With r2SCAN meta-GGA, we obtain for TaNb3B2C2 (space group Cm) a density ρ of 9.611 g cm⁻³, a mean NN distance of 2.106 Å, a unit cell dimension a of 6.567 Å, a cell parameter along the b axis of 6.205 Å, a c-axis lattice parameter of 4.589 Å and a β (conventional cell) of 111.0 °. With r2SCAN meta-GGA, we obtain for Ag2ZnSiTe4 (space group I-42m) a density ρ of 5.678 g cm⁻³, a mean NN distance of 2.622 Å, a unit cell dimension a of 6.085 Å, a c-axis lattice parameter of 12.95 Å and an avg. NN distance at the Te site (4 neighbors) of 2.695 Å. Calculations on Sr2Mg2ZnAg3Si4 (space group Cm) with DFT (PBEsol) yield a density ρ of 5.034 g cm⁻³, a mean NN distance of 2.673 Å, a unit cell dimension a of 16.51 Å, a cell parameter along the b axis of 4.323 Å, a c-axis lattice parameter of 7.515 Å and a β (conventional cell) of 116.9 °. Calculations on W4AlC2As (space group P-6m2) with r2SCAN meta-GGA yield a density ρ of 13.35 g cm⁻³, a mean NN distance of 2.277 Å, a unit cell dimension a of 3.105 Å, a c-axis lattice parameter of 12.84 Å and an avg. NN distance at the W site (3 neighbors) of 2.125 Å. Calculations on AlIn2GaO4F4 (space group Cm) with DFT (PBEsol) yield a density ρ of 4.819 g cm⁻³, a mean NN distance of 1.886 Å, a unit cell dimension a of 11.72 Å, a cell parameter along the b axis of 6.625 Å, a c-axis lattice parameter of 4.139 Å and a β (conventional cell) of 90.00 °. Calculations on K2Li4BiSb (space group Pmm2) with HSE06 hybrid DFT yield a density ρ of 3.205 g cm⁻³, a mean NN distance of 2.976 Å, a unit cell dimension a of 4.803 Å, a cell parameter along the b axis of 7.137 Å, a c-axis lattice parameter of 6.600 Å and an avg. NN distance at the Bi site (6 neighbors) of 2.849 Å. With r2SCAN+rVV10, we obtain for Ti3S2Se4 (space group P-3m1) a density ρ of 4.581 g cm⁻³, a mean NN distance of 2.506 Å, a unit cell dimension a of 3.494 Å, a c-axis lattice parameter of 17.95 Å and an avg. NN distance at the Ti site (6 neighbors) of 2.506 Å. With r2SCAN meta-GGA, we obtain for Hf5AlC2 (space group P-6m2) a density ρ of 11.39 g cm⁻³, a mean NN distance of 2.472 Å, a unit cell dimension a of 3.253 Å, a c-axis lattice parameter of 15.01 Å and an average distance from the Hf site to its first coordination shell of 2.749 Å. Calculations on Ti2FeB6 (space group R-3m) with r2SCAN meta-GGA yield a density ρ of 4.724 g cm⁻³, a mean NN distance of 1.943 Å, a unit cell dimension a of 5.215 Å, a c-axis lattice parameter of 9.689 Å and an avg. NN distance at the Fe site (12 neighbors) of 2.372 Å. With r2SCAN meta-GGA, we obtain for Sn5STe4 (space group R-3m) a density ρ of 6.168 g cm⁻³, a mean NN distance of 3.107 Å, a unit cell dimension a of 4.429 Å, a c-axis lattice parameter of 54.00 Å and an avg. NN distance at the Sn site (6 neighbors) of 3.130 Å. With r2SCAN meta-GGA, we obtain for HfZrSnC (space group P63mc) a density ρ of 9.394 g cm⁻³, a mean NN distance of 2.485 Å, a unit cell dimension a of 3.355 Å, a c-axis lattice parameter of 14.53 Å and an avg. NN distance at the Hf site (3 neighbors) of 2.273 Å. With r2SCAN meta-GGA, we obtain for Zr2TiCo6Sn3 (space group Immm) a density ρ of 8.745 g cm⁻³, a mean NN distance of 2.644 Å, a unit cell dimension a of 4.379 Å, a cell parameter along the b axis of 6.203 Å, a c-axis lattice parameter of 13.14 Å and a mean interatomic distance between zirconium and its 8 nearest neighbouring atoms of 2.711 Å. With HSE06 hybrid DFT, we obtain for La3YSe6 (space group P3m1) a density ρ of 5.542 g cm⁻³, a mean NN distance of 2.955 Å, a unit cell dimension a of 4.759 Å, a c-axis lattice parameter of 14.96 Å and an average distance from the Se site to its first coordination shell of 3.196 Å. With r2SCAN meta-GGA, we obtain for Nb2MoRh (space group Fm-3m) a density ρ of 9.812 g cm⁻³, a mean NN distance of 2.765 Å, a unit cell dimension a of 6.386 Å and an avg. NN distance at the Rh site (8 neighbors) of 2.765 Å. Calculations on LaBiGa2O6 (space group R3) with HSE06 hybrid DFT yield a density ρ of 8.172 g cm⁻³, a mean NN distance of 2.038 Å, a unit cell dimension a of 5.522 Å, a c-axis lattice parameter of 13.47 Å and an avg. NN distance at the Ga site (6 neighbors) of 1.988 Å. Calculations on Ra2Ba3SrSe6 (space group Cm) with HSE06 hybrid DFT yield a density ρ of 5.388 g cm⁻³, a mean NN distance of 3.281 Å, a unit cell dimension a of 24.41 Å, a cell parameter along the b axis of 4.693 Å, a c-axis lattice parameter of 8.132 Å and a β (conventional cell) of 109.4 °. With r2SCAN meta-GGA, we obtain for NaLi2F3 (space group Immm) a density ρ of 2.660 g cm⁻³, a mean NN distance of 1.969 Å, a unit cell dimension a of 3.024 Å, a cell parameter along the b axis of 3.938 Å, a c-axis lattice parameter of 9.841 Å and an avg. NN distance at the Na site (22 neighbors) of 2.902 Å. Calculations on SnSiP2 (space group Cm) with r2SCAN+D3(BJ) yield a density ρ of 3.700 g cm⁻³, a mean NN distance of 2.324 Å, a unit cell dimension a of 6.410 Å, a cell parameter along the b axis of 11.10 Å, a c-axis lattice parameter of 8.182 Å and a β (conventional cell) of 105.1 °. Calculations on MoWIrNi (space group Fmmm) with r2SCAN meta-GGA yield a density ρ of 15.75 g cm⁻³, a mean NN distance of 2.630 Å, a unit cell dimension a of 5.426 Å, a cell parameter along the b axis of 7.751 Å, a c-axis lattice parameter of 10.64 Å and a mean interatomic distance between molybdenum and its 12 nearest neighbouring atoms of 2.704 Å. Calculations on Na4H4TeS3 (space group P1) with DFT (PBEsol) yield a density ρ of 2.507 g cm⁻³, a mean NN distance of 1.845 Å, a unit cell dimension a of 4.992 Å, a cell parameter along the b axis of 6.662 Å, a c-axis lattice parameter of 6.945 Å and an average distance from the Na site to its first coordination shell of 2.603 Å. Calculations on BaSc2HfO6 (space group R3) with r2SCAN meta-GGA yield a density ρ of 6.238 g cm⁻³, a mean NN distance of 2.117 Å, a unit cell dimension a of 5.593 Å, a c-axis lattice parameter of 14.79 Å and a mean interatomic distance between scandium and its 6 nearest neighbouring atoms of 2.141 Å. Calculations on W5GeSi4 (space group P4/mmm) with r2SCAN meta-GGA yield a density ρ of 12.90 g cm⁻³, a mean NN distance of 2.636 Å, a unit cell dimension a of 3.053 Å, a c-axis lattice parameter of 15.25 Å and an average distance from the W site to its first coordination shell of 2.743 Å. With r2SCAN meta-GGA, we obtain for NaInZrF6 (space group P312) a density ρ of 3.431 g cm⁻³, a mean NN distance of 2.134 Å, a unit cell dimension a of 5.869 Å and an avg. NN distance at the Zr site (6 neighbors) of 2.019 Å. Calculations on CaCu2SiS4 (space group I-42m) with r2SCAN meta-GGA yield a density ρ of 3.428 g cm⁻³, a mean NN distance of 2.257 Å, a unit cell dimension a of 5.875 Å, a c-axis lattice parameter of 9.079 Å and an avg. NN distance at the Ca site (4 neighbors) of 2.745 Å. With r2SCAN+D3(BJ), we obtain for ZrW2S6 (space group C2/m) a density ρ of 6.085 g cm⁻³, a mean NN distance of 2.442 Å, a unit cell dimension a of 12.22 Å, a cell parameter along the b axis of 3.341 Å, a c-axis lattice parameter of 9.920 Å and a β (conventional cell) of 118.7 °. With r2SCAN meta-GGA, we obtain for Sr5Se2S2Te (space group Cm) a density ρ of 4.230 g cm⁻³, a mean NN distance of 3.045 Å, a unit cell dimension a of 14.00 Å, a cell parameter along the b axis of 6.301 Å, a c-axis lattice parameter of 9.907 Å and a β (conventional cell) of 134.9 °. With r2SCAN meta-GGA, we obtain for NbIr2Pt (space group P4/mmm) a density ρ of 18.53 g cm⁻³, a mean NN distance of 2.761 Å, a mean interatomic distance between iridium and its 12 nearest neighbouring atoms of 2.773 Å and a mean interatomic distance between platinum and its 12 nearest neighbouring atoms of 2.773 Å. With HSE06 hybrid DFT, we obtain for ZnCdAl4O8 (space group C2/m) a density ρ of 4.909 g cm⁻³, a mean NN distance of 1.865 Å, a unit cell dimension a of 9.983 Å, a cell parameter along the b axis of 5.877 Å, a c-axis lattice parameter of 5.740 Å and a β (conventional cell) of 123.8 °. With r2SCAN meta-GGA, we obtain for ZnHfAs2 (space group R-3m) a density ρ of 8.295 g cm⁻³, a mean NN distance of 2.692 Å, a unit cell dimension a of 3.806 Å, a c-axis lattice parameter of 18.85 Å and an avg. NN distance at the Zn site (6 neighbors) of 2.683 Å. With HSE06+D3, we obtain for Ca3At2I4 (space group P-1) a density ρ of 4.479 g cm⁻³, a mean NN distance of 3.163 Å, a unit cell dimension a of 7.865 Å, a cell parameter along the b axis of 7.867 Å, a c-axis lattice parameter of 8.537 Å and a mean interatomic distance between astatine and its 3 nearest neighbouring atoms of 3.230 Å. With HSE06 hybrid DFT, we obtain for Ba3Pb3Sr2Ta4O18 (space group P-6) a density ρ of 7.539 g cm⁻³, a mean NN distance of 2.118 Å, a unit cell dimension a of 5.998 Å, a c-axis lattice parameter of 15.70 Å, a mean interatomic distance between barium and its 6 nearest neighbouring atoms of 2.761 Å and a mean interatomic distance between lead and its 6 nearest neighbouring atoms of 2.670 Å. With HSE06+D3, we obtain for H (space group P63/mmc) (at 1 GPa) a density ρ of 0.197 g cm⁻³, a mean NN distance of 0.743 Å, a min. H–1NN distance of 0.743 Å and a longest center-to-vertex distance in the H coordination polyhedron of 0.743 Å. Experiment gives H2 (solid, P63/mmc) at ambient pressure a density of 89 kg/m³ (solid just below freezing point).